Ir(111) with a quarter monolayer of O adsorbed at fcc hollows in a (2×2) pattern, surface Ir atom (bonded to 9 Ir, and to Cl of the adsorbate; 1.2 Å below the adsorbate-free surface's top heavy atom; one of 2 alike) beside intact adsorbed TiCl4, areal coverage of 0.98 per square nanometer
functional: r²SCAN ΔSCF on r²SCAN+rVV10 geometries
remark: its lab check passed, but had no case like this
Ir 4f7/2 core-electron binding energy (CEBE) from E_F on a scale anchored to one measured line: 60.49 eV
Ir 4f7/2 CLS relative to the substrate component: -0.32 eV
Ir 4f7/2 XPS shift due to initial-state effects, measured from the substrate's own peak: -0.38 eV
final-state (screening) contribution to the Ir 4f7/2 binding energy shift from the substrate line: 0.06 eV